DFT results

- ZrPd₆Bi in P4/mmm: rMS-RPBEl E_f -0.55 eV/atom
- Zr₄FeIr₃ in I4/mmm: HSE06 volume 17.5 Å³/atom
- double perovskite Sr₂CrNbO₆, ferromagnetically ordered: PBEsol volume 12.1 Å³/atom
- RuCu₃Al₃ in R3m: PET-MAD-S 1.6 (machine-learned potential) elastic modulus C44 62.82 GPa, Hill-averaged Poisson ratio 0.296, aggregate compressional wave velocity VP 5.515 km s⁻¹, S-wave velocity of the polycrystalline material 2.968 km s⁻¹, Debye temperature (elastic) 414.8 K
- SnZrSe2Te2 in Cm, -3.6% biaxial strain in the (100) plane, other dimensions held: HSE06+D3(BJ) calculated band gap Eg 0.00 eV
- CaGe₂ in P4₂/mnm: r2SCAN N(E) within ~0.2 eV of EF 0.279 states/eV per atom
- Rb₂SiAsP in Ima2, at the lattice parameters of K₂SiAsP: mTASK average electron effective mass 0.92 mₑ
- C₂HgN₂Se₂ in C2/m, under an applied pressure of 2 GPa: GLLB-SC calculated band gap Eg 2.94 eV
- NiAgAl4 in P4/mmm: SevenNet-l3i5 (machine-learned potential) elastic modulus C44 35.91 GPa, Hill-averaged Poisson ratio 0.361, aggregate compressional wave velocity VP 5.406 km s⁻¹, S-wave velocity of the polycrystalline material 2.518 km s⁻¹, Debye temperature (elastic) 327.1 K
- Sc₄Ag₂MgAl in R3̄m, uniaxial strain ∥ [112̄0]: +2.25%: BLYP N(E) within ~0.2 eV of EF 1.153 states/eV per atom
- NaBiS2 in Fddd: PBEsol volume 22.9 Å³/atom
- Hf₂CBi in P6₃/mmc: r2SCAN volume 18.1 Å³/atom
- HfZrCoSi2 in I-4m2: LDA E_f -0.53 eV/atom
- Hf4ZrIr5 in P4/mmm: PET-OMat-S (machine-learned potential) bulk modulus B0 195 GPa
- TaMo₃O₈ in R3̄, at the lattice parameters of TaRu₃O₈: r2SCAN total magnetic moment per atom 0.58 μB/atom
- MgPtNiIn in F4̄3m, under an applied pressure of 4 GPa: revTPSS N(E) within ~0.2 eV of EF 0.504 states/eV per atom, mean Fermi velocity ⟨vF⟩ 6.758 10⁵ m/s